Computed values

compound, space group, system, functional, result
ZrSnO4, C2/c, at 600 K, r2SCAN, phonon thermal conductivity (κ_ph) 3.5 W m-1 K-1; k_L (no isotope scattering) 3.5 W m-1 K-1; phonon thermal conductivity for a grain size of 100 nm 3.0 W m-1 K-1; phonon thermal diffusivity D_ph 1.1 mm²/s; isochoric heat capacity per unit volume 3.33 MJ/(m³ K); anharmonic phonon line width in % of frequency (heat-capacity-weighted average) 5.3
Lu₂O₂S, P3̄m1, at 600 K, r2SCAN, "lattice thermal conductivity κ_L in the a direction 7.7 W m-1 K-1; κ_L,b 7.7 W m-1 K-1; LTC along the c-axis 5.0 W m-1 K-1"
LiFeO2, Pna21, at 300 K, r2SCAN+U, "lattice thermal conductivity κ_L in the a direction 18 W m-1 K-1; κ_L,b 18 W m-1 K-1; LTC along the c-axis 20 W m-1 K-1"
NaSr₂AlP₃, C2/m, at 300 K, r2SCAN, "lattice thermal conductivity κ_L in the a direction 1.1 W m-1 K-1; κ_L,b 1.3 W m-1 K-1; LTC along the c-axis 1.2 W m-1 K-1"
TiRu₇O₁₆, Immm, at 300 K, r2SCAN, phonon thermal conductivity (κ_ph) 15 W m-1 K-1; k_L (no isotope scattering) 15 W m-1 K-1; phonon thermal conductivity for a grain size of 100 nm 8.0 W m-1 K-1; phonon thermal diffusivity D_ph 5.2 mm²/s; isochoric heat capacity per unit volume 2.90 MJ/(m³ K); anharmonic phonon line width in % of frequency (heat-capacity-weighted average) 1.4
CaLaAgTe₂Se, Cmcm, at 300 K, r2SCAN+rVV10, phonon thermal conductivity (κ_ph) 0.89 W m-1 K-1; k_L (no isotope scattering) 0.89 W m-1 K-1; phonon thermal conductivity for a grain size of 100 nm 0.74 W m-1 K-1; phonon thermal diffusivity D_ph 0.64 mm²/s; isochoric heat capacity per unit volume 1.39 MJ/(m³ K); anharmonic phonon line width in % of frequency (heat-capacity-weighted average) 4.0
Ca₂Pb, Pnma, at 600 K, r2SCAN, phonon thermal conductivity (κ_ph) 0.67 W m-1 K-1; k_L (no isotope scattering) 0.67 W m-1 K-1; phonon thermal conductivity for a grain size of 100 nm 0.57 W m-1 K-1; phonon thermal diffusivity D_ph 0.53 mm²/s; isochoric heat capacity per unit volume 1.26 MJ/(m³ K); anharmonic phonon line width in % of frequency (heat-capacity-weighted average) 5.9
Ruddlesden-Popper Ca₂MnO₄, I4₁/acd, at 300 K, r2SCAN+U, "lattice thermal conductivity κ_L in the a direction 4.0 W m-1 K-1; κ_L,b 4.0 W m-1 K-1; LTC along the c-axis 2.9 W m-1 K-1"